{"formula": "wurtz-stannite Ag2ZnSiS4", "xc": "PBEsol+D3", "volume [Å³/atom]": 20}
{"formula": "In6BiSbTe4", "sg": "C2/m", "xc": "HSE", "volume [Å³/atom]": 30}